Relaxed structures from a DFT study of a neutral Ga atom on Si's site in H-covered 3C-SiC(001)-2×1

They can include metastable forms and reference structures, such as a clean host or a free molecule. Learned potentials proposed many of the starting structures, and made any amorphous part.

A slab (C112GaH31Si111), relaxed in r2SCAN+rVV10 with the first 48 atoms held:
255
Lattice="12.311 0 0 0 12.311 0 0 0 30" pbc="T T F"
H 0.355 1.539 6
H 2.723 1.539 6
H 6.511 1.539 6
H 8.878 1.539 6
H 0.355 4.617 6
H 2.723 4.617 6
H 6.511 4.617 6
H 8.878 4.617 6
H 0.355 7.694 6
H 2.723 7.694 6
H 6.511 7.694 6
H 8.878 7.694 6
H 0.355 10.772 6
H 2.723 10.772 6
H 6.511 10.772 6
H 8.878 10.772 6
C 0.739 1.539 7.01
C 2.339 1.539 7.01
C 6.894 1.539 7.01
C 8.494 1.539 7.01
C 0.739 4.617 7.01
C 2.339 4.617 7.01
C 6.894 4.617 7.01
C 8.494 4.617 7.01
C 0.739 7.694 7.01
C 2.339 7.694 7.01
C 6.894 7.694 7.01
C 8.494 7.694 7.01
C 0.739 10.772 7.01
C 2.339 10.772 7.01
C 6.894 10.772 7.01
C 8.494 10.772 7.01
Si 0 0 7.913
Si 3.078 0 7.913
Si 6.156 0 7.913
Si 9.233 0 7.913
Si 0 3.078 7.913
Si 3.078 3.078 7.913
Si 6.156 3.078 7.913
Si 9.233 3.078 7.913
Si 0 6.156 7.913
Si 3.078 6.156 7.913
Si 6.156 6.156 7.913
Si 9.233 6.156 7.913
Si 0 9.233 7.913
Si 3.078 9.233 7.913
Si 6.156 9.233 7.913
Si 9.233 9.233 7.913
C 4.617 0 8.925
C 10.772 0 8.925
C 4.617 3.078 8.925
C 10.772 3.078 8.925
C 4.617 6.156 8.925
C 10.772 6.156 8.925
C 4.617 9.233 8.925
C 10.772 9.233 8.925
C 1.539 0 9.146
C 7.694 0 9.146
C 1.539 3.078 9.146
C 7.694 3.078 9.146
C 1.539 6.156 9.146
C 7.694 6.156 9.146
C 1.539 9.233 9.146
C 7.694 9.233 9.146
Si 4.617 1.539 10.098
Si 10.772 1.539 10.097
Si 4.617 4.617 10.098
Si 10.772 4.617 10.098
Si 4.617 7.694 10.098
Si 10.772 7.694 10.098
Si 4.617 10.772 10.098
Si 10.772 10.772 10.097
Si 1.539 1.539 10.156
Si 7.695 1.539 10.156
Si 1.539 4.617 10.156
Si 7.694 4.617 10.155
Si 1.539 7.694 10.156
Si 7.694 7.694 10.155
Si 1.539 10.772 10.156
Si 7.695 10.772 10.156
C 3.108 1.539 11.211
C 6.126 1.539 11.211
C 9.264 1.539 11.211
C 12.28 1.539 11.211
C 3.108 4.617 11.211
C 6.126 4.617 11.211
C 9.263 4.617 11.211
C 12.281 4.617 11.211
C 3.108 7.694 11.211
C 6.126 7.694 11.211
C 9.263 7.694 11.211
C 12.281 7.694 11.211
C 3.108 10.772 11.211
C 6.126 10.772 11.211
C 9.264 10.772 11.211
C 12.28 10.772 11.211
Si 3.099 0 12.298
Si 6.135 0 12.299
Si 9.255 0 12.298
Si 12.289 0 12.297
Si 3.099 3.078 12.299
Si 6.135 3.078 12.299
Si 9.255 3.078 12.298
Si 12.289 3.079 12.298
Si 3.099 6.156 12.299
Si 6.135 6.156 12.299
Si 9.255 6.156 12.299
Si 12.289 6.156 12.299
Si 3.099 9.233 12.299
Si 6.135 9.233 12.299
Si 9.255 9.233 12.298
Si 12.289 9.233 12.298
C 1.537 0 13.367
C 4.618 0 13.403
C 7.696 0 13.37
C 10.772 0 13.404
C 1.538 3.078 13.369
C 4.617 3.078 13.404
C 7.696 3.079 13.37
C 10.772 3.079 13.404
C 1.538 6.156 13.369
C 4.617 6.156 13.404
C 7.695 6.156 13.371
C 10.771 6.156 13.405
C 1.538 9.233 13.369
C 4.617 9.233 13.404
C 7.696 9.232 13.37
C 10.772 9.232 13.404
Si 1.537 1.539 14.467
Si 4.617 1.539 14.48
Si 7.696 1.539 14.47
Si 10.772 1.54 14.481
Si 1.538 4.617 14.47
Si 4.618 4.617 14.482
Si 7.695 4.617 14.472
Si 10.771 4.618 14.483
Si 1.538 7.694 14.47
Si 4.618 7.694 14.482
Si 7.695 7.694 14.472
Si 10.771 7.694 14.483
Si 1.537 10.773 14.467
Si 4.617 10.772 14.48
Si 7.696 10.772 14.47
Si 10.772 10.771 14.481
C 3.077 1.537 15.558
C 6.156 1.539 15.562
C 9.237 1.541 15.565
C 12.308 1.539 15.563
C 3.079 4.617 15.562
C 6.155 4.617 15.565
C 9.235 4.619 15.569
C 12.307 4.617 15.565
C 3.079 7.694 15.562
C 6.155 7.694 15.565
C 9.235 7.693 15.569
C 12.307 7.694 15.565
C 3.077 10.774 15.558
C 6.156 10.772 15.562
C 9.237 10.77 15.565
C 12.308 10.772 15.563
Si 3.089 0 16.647
Si 6.147 0 16.649
Si 3.087 3.074 16.646
Si 3.087 9.237 16.646
Si 9.247 0 16.651
Si 12.301 0 16.652
Si 6.145 3.077 16.652
Si 9.246 3.08 16.656
Si 12.299 3.078 16.652
Si 3.09 6.156 16.651
Si 6.145 6.156 16.656
Si 9.241 6.156 16.662
Si 12.298 6.156 16.653
Si 6.145 9.234 16.652
Si 9.246 9.232 16.656
Si 12.299 9.233 16.652
C 1.54 0 17.713
C 7.698 0 17.709
C 1.538 3.077 17.713
C 7.697 3.077 17.72
C 1.538 6.156 17.713
C 7.69 6.156 17.73
C 1.538 9.234 17.713
C 7.697 9.234 17.72
C 4.616 0 17.758
C 10.775 0 17.767
C 4.612 3.069 17.753
C 10.774 3.08 17.773
C 4.618 6.156 17.766
C 10.773 6.156 17.775
C 4.612 9.242 17.753
C 10.774 9.231 17.773
Si 1.541 1.539 18.781
Si 7.696 1.534 18.782
Si 1.54 4.616 18.779
Si 7.688 4.612 18.8
Si 1.54 7.695 18.779
Si 7.688 7.699 18.8
Si 1.541 10.773 18.781
Si 7.696 10.777 18.782
Si 4.619 1.535 18.869
Si 10.774 1.538 18.879
Si 4.617 4.604 18.863
Si 10.777 4.618 18.886
Si 4.617 7.707 18.863
Si 10.777 7.693 18.886
Si 4.619 10.776 18.869
Si 10.774 10.773 18.879
C 0.023 1.539 19.92
C 3.062 1.538 19.915
C 6.177 1.521 19.91
C 9.216 1.537 19.919
C 6.146 4.547 19.908
C 0.029 4.621 19.931
C 3.06 4.611 19.901
C 9.218 4.619 19.94
C 0.029 7.69 19.931
C 3.06 7.7 19.901
C 9.218 7.692 19.94
C 6.146 7.764 19.908
C 0.023 10.772 19.92
C 3.062 10.773 19.915
C 6.177 10.79 19.91
C 9.216 10.774 19.919
Si 2.736 3.078 20.948
Si 2.781 6.156 20.93
Ga 6.606 6.156 20.924
Si 2.736 9.233 20.948
Si 0.353 0 20.957
Si 2.734 0 20.953
Si 6.504 0 20.952
Si 8.887 0 20.958
Si 6.498 3.047 20.95
Si 0.355 3.076 20.959
Si 8.881 3.069 20.964
Si 0.386 6.156 20.969
Si 8.997 6.156 21.018
Si 0.355 9.235 20.959
Si 8.881 9.242 20.964
Si 6.498 9.264 20.95
H 3.453 3.089 22.249
H 3.606 6.156 22.182
H 3.453 9.222 22.249
H 3.446 0 22.257
H 5.791 0 22.255
H 9.602 0 22.259
H 11.953 0 22.261
H 5.795 3.013 22.259
H 9.593 3.061 22.268
H 11.956 3.075 22.264
H 9.812 6.156 22.253
H 12.037 6.156 22.298
H 11.956 9.236 22.264
H 5.795 9.298 22.259
H 9.593 9.25 22.268
